First-principles data

Compound, Space group, Functional, Result
ordered Cs0.5Na0.5As, "P2_12_12_1, orthorhombic", DFT-r2SCAN, ρ_calc 3.80 g/cm³; energy relative to competing phases 6 meV per atom; cohesion energy 2.44 eV per atom
Li5GeSi, "R3m, rhombohedral", DFT-r2SCAN, ρ_calc 2.22 g/cm³; energy relative to competing phases 2 meV per atom; cohesion energy 2.68 eV per atom; density of states at the Fermi level 0.14 per eV per atom
Ba2Cd3P, "R32, rhombohedral", DFT-r2SCAN, ρ_calc 5.00 g/cm³; energy relative to competing phases 74 meV per atom; cohesion energy 2.37 eV per atom; density of states at the Fermi level 0.27 per eV per atom
WNiSi, "Cmcm, orthorhombic", DFT-r2SCAN, ρ_calc 12.36 g/cm³; energy relative to competing phases -74 meV per atom; cohesion energy 6.18 eV per atom; density of states at the Fermi level 0.42 per eV per atom
KBa2Pt3Sb3, "P6_3/mcm, hexagonal", r2SCAN+rVV10, ρ_calc 7.98 g/cm³; energy relative to competing phases 57 meV per atom; cohesion energy 4.41 eV per atom; density of states at the Fermi level 0.98 per eV per atom
CuI3, "R-3m, rhombohedral", r2SCAN+D4, ρ_calc 4.84 g/cm³; energy relative to competing phases 163 meV per atom; density of states at the Fermi level 0.19 per eV per atom
CsBeH3, "Pmmn, orthorhombic", r2SCAN+rVV10, ρ_calc 2.86 g/cm³; energy relative to competing phases 134 meV per atom; cohesion energy 2.54 eV per atom
YCuSi, "P6_3/mmc, hexagonal", r2SCAN+rVV10, ρ_calc 5.42 g/cm³; energy relative to competing phases -76 meV per atom; cohesion energy 5.17 eV per atom; density of states at the Fermi level 0.41 per eV per atom
K2MgSnTe4, I-42m, r2SCAN+rVV10, ρ_calc 4.49 g/cm³; energy relative to competing phases -25 meV per atom; cohesion energy 3.04 eV per atom
LiSc2MoSi2, "P2_1/m, monoclinic", DFT-r2SCAN, ρ_calc 4.00 g/cm³; energy relative to competing phases 50 meV per atom; cohesion energy 4.68 eV per atom; density of states at the Fermi level 0.39 per eV per atom
La3Sb, "Pm-3m, cubic", r2SCAN+rVV10, ρ_calc 7.28 g/cm³; cohesion energy 4.62 eV per atom; density of states at the Fermi level 1.11 per eV per atom
CsIn(CO3)2, R-3c, DFT-r2SCAN, ρ_calc 4.02 g/cm³; cohesion energy 5.27 eV per atom